According to r2SCAN+rVV10, the reaction Mo(MeCp)(CO)2(NO) → Mo(MeCp)(CO)(NO)* + CO* (Mo(MeCp)(CO)2(NO) = dicarbonyl(methylcyclopentadienyl)(nitrosyl)molybdenum) on bare TiN(100) (1.16 nm² cell) has a Bader atomic charge of the Ti atom taking part in the reaction, at the transition state of 1.81 e, a Bader atomic charge of the N atom taking part in the reaction, at the transition state of -1.79 e, a Bader atomic charge of the Mo atom taking part in the reaction, at the transition state of 1.39 e and a Bader atomic charge of the C atom taking part in the reaction, at the transition state of 0.67 e.